Computed values

compound & symmetry & case & observed & functional & calculated band gap [eV] \\
\hline
tetragonal MnK$_2$Cl$_4$Br$_2$ & No. 139 & +1.2% uniaxial deformation along [001] & - & evGW0@r2SCAN & 3.18 \\
trigonal SbGa$_3$N$_2$P$_2$ & No. 156 & in the unit cell of SbAl$_3$N$_2$P$_2$ & - & HSE & 0.00 \\
epsilon-bismuth sesquioxide & - & -1% uniaxial deformation along [100] & unstrained Bi2O3 (α): band gap = 2.85 eV (indirect) & GW (G0W0 from r2SCAN) & 3.24 \\
monoclinic PbCs$_2$Cl$_4$ & No. 12 & - & - & PBE0 & 4.95 \\